First-principles data

At the rev-vdW-DF2 level, the reaction RhCl(CO)* → RhCl* + CO* on Si-terminated MnP-type RhSi(011) (axes b < a < c) precovered with 15.2 Si per nm² (1.58 nm² cell) (remark: the barrier may be too high, as the path starts above the reactants' lowest state) shows a Rh-C distance in the transition state (breaking bond) of 2.60 Å, a magnitude of the transition state's imaginary frequency (rigid slab) of 84 cm-1, a net Bader charge on the adsorbate in the transition state of -1.68 e and a zero-point correction to the forward barrier of -0.04 eV.